crystal	system	method	nuclear quadrupole coupling constant CQ of ⁷³Ge [MHz]	integrated spin magnetization in the atom's Voronoi volume [electrons]
rutile GeO2	complex formed by a N-for-O substitution and a N-for-O substitution (N_O–N_O), charge 0, spin 1, about C2h symmetry, nucleus: Ge with 5 O at 1.86 to 1.92 Å and 1 N at 1.91 Å, 1.91 Å from the atom with the most spin, mean of 4 alike	DD-PBE0 on HSE06 geometries	33.0	-0.006